DFT results

According to r²SCAN+rVV10, Pt(111) on top of corundum-type In2O3(0001) has an interfacial spacing d of 2.23 Å.